{"formula": "α-cristobalite SiO2(101) with a single-silanol density of 4.9 nm⁻²", "case": "reaction O-Ta(NMe2)4* + N2H4 → O-Ta(NMe2)3(NHNH2)* + HNMe2 (co-reactant's ligand exchange; following O-H* + Ta(NMe2)5 → O-Ta(NMe2)4* + HNMe2; the grafted Ta is bonded to one O of the surface), in-plane supercell area of 1.63 nm²", "xc": "r2SCAN+rVV10", "final-state Ta–N bond length (new bond) [Å]": 2.08, "final-state H–O bond length (new bond) [Å]": 0.98}
{"formula": "bare Mo(110)", "case": "band of the bend of OH bonded to three Mo (the higher in wavenumber of 2 such; one mode per cell) at the reacting site after the step H2O → OH* + H* (H2O dissociates at a bond to H), 1.1 nm² cell", "xc": "r2SCAN+rVV10", "remark": "not checked against measurements; the product may have lower forms", "out-of-plane IR intensity per cell [km/mol]": 0.1}
{"formula": "amorphous In-Ga oxide (In:Ga = 1:2)", "case": "Ga atom (bonded to 4 O; 3.15 Å from the defect) at an O vacancy holding two H (charge +2; as one H on metal and a hydroxyl; the missing O was bonded to 3 Ga; nearest metals Ga at 1.8 Å, Ga at 2.3 Å, Ga at 2.7 Å, Ga at 3.0 Å and Ga at 3.0 Å)", "xc": "r²SCAN", "remark": "such values missed their lab check; a learned potential made the glass", "quadrupole interaction constant C_Q of the ⁷¹Ga nucleus [MHz]": -20.9, "quadrupolar asymmetry": 0.35}
{"formula": "1L-In2O3 (α-In2Se3 type)", "case": "uniform polarization switching, lattice not relaxed along the path", "xc": "r²SCAN", "remark": "not checked against measurements", "barrier to ferroelectric switching [meV per 5-atom cell]": 0.44}
{"formula": "HfSiO4", "sg": "I41/amd", "case": "defect pair of B on the Si site and Ti on the Hf site, lowest formation energy configuration for each q", "xc": "r²SCAN", "remark": "the pair may not be bound; its two charges lie on unlike sites or axes; not checked against measurements", "trap level E_t − E_v (1-/2-) [eV]": 3.87, "rate of change with pressure of E_T − E_V for the (-1/-2) level [meV/GPa]": 35, "pressure coefficient of E_C − ε(-1/-2) [meV/GPa]": -10}
{"formula": "antiferrodistortive SrTiO3", "case": "Tc on the Ti site, charge +3, atom: O with 1 Tc at 1.86 Å, 1 Ti at 2.16 Å and 4 Sr at 2.75 to 2.90 Å, 1.9 Å from the defect", "xc": "r2SCAN ΔSCF", "remark": "such values missed their lab check", "initial-state contribution to the O 1s core-level shift relative to the same site in the perfect crystal [eV]": 1.20}
{"formula": "one Sc atom on substrate-free monolayer 1H-MoSe2 with a Mo-centred vacancy including three of its first-shell Se atoms (cut from the top face)", "case": "binding site reached from above the sheet", "xc": "r2SCAN+rVV10", "Hirshfeld moment on Sc [Bohr magnetons]": 0.15, "nearest-neighbor Sc–Se distance [Å]": 2.58, "nearest-neighbor Sc–Mo distance [Å]": 2.82}
{"formula": "ordered Hf0.5Zr0.5O2", "sg": "Pc", "case": "defect pair of Al on the Zr site and W on the Hf site, polar orthorhombic phase, Hf and Zr in alternate (001) planes, charge 0, spin 1/2, about C1 symmetry, nucleus: Hf with 7 O at 2.06 to 2.30 Å, 3.44 Å from the atom with the most spin", "xc": "HSE06", "remark": "hardly checked against measurements for such a metal; the isotropic part lacks core polarization", "principal component of A(¹⁷⁷Hf) with the smallest absolute value [MHz]": 15.3, "intermediate-magnitude principal value of the ¹⁷⁷Hf hyperfine tensor [MHz]": 15.9, "largest-magnitude principal value of the ¹⁷⁷Hf hyperfine tensor [MHz]": 18.3}
{"formula": "Ru", "sg": "Fm-3m", "case": "fully relaxed (111)[-1-12] shear deformation", "xc": "r²SCAN", "remark": "past the first instability in r2SCAN", "lowest phonon frequency at 10.5% shear strain (small-supercell wavevectors, translational modes excluded, negative if imaginary) [THz]": -0.39, "lowest phonon frequency at 14% shear strain (small-supercell wavevectors, translational modes excluded, negative if imaginary) [THz]": -2.48, "lowest phonon frequency at 24.5% shear strain (small-supercell wavevectors, translational modes excluded, negative if imaginary) [THz]": -4.91}
{"formula": "Si", "case": "defect pair of a substitutional Se dopant and a substitutional Te dopant, lowest formation energy configuration for each q", "xc": "DD-r2SCAN", "lowest principal value of the elastic dipole tensor for q = +1, E_F = E_VBM (positive = expansive) [eV]": 8.4, "P_2 (principal elastic dipole components ordered P_1 ≤ P_2 ≤ P_3, positive = expansive), q = +1, E_F = E_VBM [eV]": 8.4, "P_max(q = +1, E_F = E_VBM), largest eigenvalue of the elastic dipole tensor (positive = expansion) [eV]": 15.9}
{"formula": "manganese at a coherent Σ3 (111)[1-10] twin boundary in face-centered cubic iridium", "case": "substitutional at Ir site, 1.3 solute atoms/nm²", "xc": "PBEsol + Landauer transport", "remark": "the same calculation in r2SCAN missed its lab check on pure metals' clean boundaries; what a magnetic solute adds depends strongly on the functional; may not be converged", "spin-up channel area-specific resistance [fΩ m²]": 0.257, "AR_↓ [fΩ m²]": 0.358}
{"formula": "vacancy on the Si site near the interface of the Hf0.5Zr0.5O2/SiO2 layers on Si(001)", "case": "7.2 Å inside the Si at interface 1, the upper (001) face against SiO2, a site bonded to 4 Si, Fermi level at Si VBM, with Si as reservoir", "xc": "r²SCAN", "remark": "one site in one model; the defect moves or rebonds away from this site; not checked against measurements", "ΔH_f (q = -1) [eV]": 4.32}
{"formula": "HF-induced cleavage of the Si-C bond of SiF3-CF3 in water (cluster model of an as-deposited or plasma-treated low-k film)", "case": "associative pathway, 3 additional explicit waters, etchant concentration 1 mol/L", "xc": "PBE0-D3(BJ)/SMD//B3LYP-D4", "remark": "this method missed its lab check", "Gibbs free energy of the reactant complex relative to the separated reactants at 25 °C [kJ/mol]": 33.8, "ΔG of the adduct intermediate with respect to the separate reactants at 25 °C [kJ/mol]": -44.6, "ΔG(TS2) relative to separated reactants at 25 °C, Si–O forms, Si–C breaks and H transfers [kJ/mol]": 76.7, "relative free energy of the product complex (PC) at 25 °C, with the sum of the isolated reactants set to zero [kJ/mol]": -142.0}
{"formula": "monoclinic HfO2", "sg": "P21/c", "case": "defect pair of Nb on the Hf site and Zr on the Hf site, charge -1, spin 1, about C1 symmetry, nucleus: Zr with 7 O at 1.99 to 2.28 Å, part of the defect, 3.92 Å from the atom with the most spin", "xc": "DD-PBE0 on HSE06 geometries", "remark": "hardly checked against measurements for such a metal; the isotropic part lacks core polarization", "anisotropic component (A∥ − A_iso)/2 of the ⁹¹Zr hyperfine tensor [MHz]": 0.41}
{"formula": "single oxygen vacancy with an added NH unit near the amorphous Al2O3/amorphous InGa3Zn2O8 heterointerface", "case": "a-Al2O3 side of interface 1, d = 0.7 Å", "xc": "HISS", "remark": "one site in one model; a metastable level in HSE06; includes a wider rearrangement of the stack; the same calculation in HSE06 missed its lab check", "ε(+2/+1) − E_VBM, a-InGa3Zn2O8 [eV]": 2.94}
{"formula": "O vacancy filled by one H in amorphous In-Si-Zn oxide, In:Si:Zn atomic ratio 3:1:2", "case": "q = 0, H–In = 1.77 Å, H–Zn = 1.92 Å, nearest O at 2.42 Å from H", "xc": "r²SCAN", "remark": "a learned potential made the glass", "Bader charge on H [e]": -0.33}
{"formula": "theta-Al2O3", "sg": "C2/m", "case": "diffusion of the Be_Al-Vac_Al complex, path: the lowest for long-range travel along one line, charge -4", "xc": "HSE06", "remark": "the pair may not be bound; a rival form or path lies close; not checked against measurements", "ΔV_m (> 0 if the migration barrier rises under compression) [Å³]": 5.0, "rate of change of the diffusion barrier with equibiaxial tensile strain in the (001) plane [meV/%]": -259, "strain derivative of the migration barrier for uniaxial stress along [100] (tensile strain positive) [meV/%]": 56}
{"formula": "BP (F-43m) with Si on 6.25% of the P sites (2.7×10²¹ cm⁻³)", "case": "periodic array of neutral dopants, at the undoped r2SCAN lattice, no spin-orbit coupling", "xc": "LAK on r2SCAN geometries", "remark": "the same calculation in HSE06 missed its lab check", "optical effective mass of the undoped host at the same hole concentration in the rigid-band approximation [m_0]": 0.449, "unscreened plasma frequency ħω_p (rigid-band model of the undoped host, same hole density) [eV]": 2.87}
{"formula": "exchange reaction MoH3Cl(g) + SiH4(g) → MoH4(g) + SiH3Cl(g)", "xc": "PBE0-D3(BJ)//ωB97X-D3(BJ)", "remark": "not checked against measurements", "enthalpy of reaction at 298 K [kJ/mol]": 72.0}
{"formula": "GaN", "case": "defect pair of O on the N site and a Ga vacancy defect, net magnetization 1 μB (q = -1), 0 μB (q = -2)", "xc": "HSE06 + one-dimensional multiphonon theory", "remark": "from an extrapolated curve; other routes probably dominate; such values missed their lab check badly, and real capture can be far faster", "direct non-radiative multiphonon capture cross-section for holes at 300 K, defect initially in charge state -2 [cm²]": 2.2e-20, "direct non-radiative multiphonon capture cross-section for holes at 150 K, defect initially in charge state -2 [cm²]": 1.2e-20, "direct non-radiative multiphonon capture cross-section for holes at 450 K, defect initially in charge state -2 [cm²]": 8.1e-20, "direct multiphonon rate coefficient for hole capture at T = 300 K into the defect with initial charge q = -2 [cm³/s]": 2.2e-13, "apparent activation energy E_σ for hole capture at charge -2, from the cross-section near 300 K [eV]": 0.06}
{"formula": "H-free amorphous silicon oxycarbide with 9 at.% C (Si42C10O64 model)", "case": "reaction Si-C + CH3OH → Si-OCH3 + H-C of one molecule with one Si-C bond, one site selected for low TS energy, d(Si–C) = 2.05 Å, attacked Si with 2 O and 2 C neighbors, leaving C with 4 Si, ∠Si–C–Si = 100°, 101°, 113° from the attacked bond", "xc": "transition-state theory on r2SCAN+rVV10", "remark": "not checked against measurements; the glass is a bond-switching model; no tunnelling or back reaction", "pre-exponential factor including the ZPE term at 900 °C (log10 of the value in s⁻¹)": 9.8}
{"formula": "cubic Y2O3", "sg": "Ia-3", "case": "Ti on the Y site, 6-fold O-coordinated Y site, mean distance 2.28 Å, total magnetic moment 1 μB for q = +2 and 0 μB for q = +1, metastable configuration for q = +1", "xc": "HSE06 + one-dimensional multiphonon theory", "remark": "the host also self-traps holes; such values missed their lab check badly, and real capture can be far faster", "direct non-radiative multiphonon capture cross-section for holes at 300 K, defect initially in charge state +1 [cm²]": 1.7e-21, "direct non-radiative multiphonon capture cross-section for holes at 150 K, defect initially in charge state +1 [cm²]": 3.6e-24, "direct non-radiative multiphonon capture cross-section for holes at 450 K, defect initially in charge state +1 [cm²]": 2.8e-20, "direct multiphonon rate coefficient for hole capture at T = 300 K into the defect with initial charge q = +1 [cm³/s]": 1.2e-14, "apparent activation energy E_σ for hole capture at charge +1, from the cross-section near 300 K [eV]": 0.20}
{"formula": "protolytic elimination of HF from MoF5 + CH3OH to form Mo(CH3O)F4 in the gas phase", "xc": "ωB97M-V//ωB97X-D3(BJ)", "Eckart tunneling correction factor for the highest transition state at 100 °C": 1, "Eckart tunneling correction factor for the highest transition state at 200 °C": 1, "Eckart tunneling correction factor for the highest transition state at 300 °C": 1, "Eckart tunneling correction factor for the highest transition state at 400 °C": 1}
{"formula": "one Se atom on free-standing pristine monolayer 1H-WSe2", "xc": "HSE06-D3(BJ) on r2SCAN+rVV10 geometries", "remark": "r2SCAN+rVV10 missed the one such barrier measured; bonds of the sheet break open; new bonds form within the sheet; the top is a crossing of two spin states, not a saddle; changing places with one of the sheet's atoms may be far easier; partly strain, at r2SCAN+rVV10's lattice constant", "ΔE from the free atom to the saddle point for through-sheet diffusion [eV]": 3.65}
{"formula": "pre-reaction complex of the gas-phase ligand exchange MoBr4 + SiH2I2 → MoBr3I + SiH2BrI", "case": "S = 1", "xc": "PBE0-D3(BJ)//ωB97X-D3(BJ)", "remark": "not checked against measurements", "298 K enthalpy referenced to the isolated reactants [kJ/mol]": -19.5}
{"formula": "amorphous phase of TiSi2O6", "case": "one NH3 molecule, at one cell's bottleneck, in a ring of 1 Ti, 7 Si and 8 O atoms, centred 1.71 Å from the nearest atom of the undisturbed glass, closest contact H to O 1.98 Å", "xc": "r2SCAN+rVV10", "remark": "a learned potential made the glass; a lower path may be missing", "hop distance over the barrier [Å]": 4.1, "maximum host-atom displacement between the endpoints of the migration step [Å]": 1.2, "single-hop migration barrier from the shallower site (coarser settings) [eV]": 0.65, "E_TS − E(deeper site) for that single hop at coarser settings [eV]": 1.64}
{"formula": "Ti interstitial in a-HfAl2O5", "case": "+2 charge state, Fermi level at the middle of the gap, averaged over supercells using the most stable site in each", "xc": "HSE06 on r2SCAN geometries", "remark": "not checked against measurements; a learned potential made the glass; the glass settled further in some cells", "incorporation energy relative to an isolated Ti atom [eV]": -6.19}
{"formula": "the gas-phase abstraction W((CH3)3CN)2(N(CH3)2)2 + H → W((CH3)3CN)2(CH3NCH2)(N(CH3)2) + H2", "xc": "r2SCAN-D4//ωB97X-D3(BJ)", "remark": "the same calculation in ωB97M-V missed its lab check on activation energies", "ΔH‡(298 K) relative to separated reactants on the doublet surface [kJ/mol]": -18.9}
{"formula": "Fe on Ga's site near the interface of amorphous SiO2 on amorphous InGaZnO4 (model 2)", "case": "a-InGaZnO4 side of interface 1, d = 4.1 Å", "xc": "HISS", "remark": "one site in one model; shallow levels aren't counted; includes a wider rearrangement of the stack", "lowest-formation-energy charge state with the Fermi level at the valence band edge of amorphous InGaZnO4 [e]": 2}
{"formula": "interstitial oxygen near the 4H-SiC(0001)/Al2O3 interface", "case": "5.2 Å deep in amorphous Al2O3, counted from interface 2 (C face (000-1) of 4H-SiC), coordinated by 2 Al at charge 0, by 3 Al at charge -2", "xc": "HISS", "remark": "one site in one model; one charge is only metastable; its depth differs with its charge; the same calculation in HSE06 missed its lab check", "thermodynamic transition level ε(-1/-2) relative to the 4H-SiC valence band maximum [eV]": -0.41}
{"formula": "bare β-Si3N4(0001)", "case": "reaction Ti(NMe2)3* → Ti(NMe2)2* + NMe2* (further dissociation; following Ti(NMe2)4 → Ti(NMe2)3* + NMe2*; the grafted Ti is bonded to three N of the surface), 1.50 nm² cell", "xc": "r2SCAN+rVV10", "remark": "not checked against measurements; the initial surface has a lower form", "total-energy change on reaction [eV]": -1.07}
{"formula": "threefold-coordinated Ge with a dangling bond, bonded to two Ge and one Si, near the interface of SiO2 on strain-relaxed Si0.25Ge0.75(001)", "case": "0.5 Å into the Si0.25Ge0.75 from interface 2, total charge 0, reaction: Ge• + H2O → Ge-OH + H", "xc": "HSE06", "remark": "one path at one site in one model; the bonds that change differ from those named; the released atom ends up bonded, not free; may include a change elsewhere in the stack; not checked against measurements", "relative energy of the transition state (zero: separated neutral dangling bond and H2O gas molecule) [eV]": 1.13, "energy of the final state with respect to the neutral dangling bond plus free H2O [eV]": 0.31}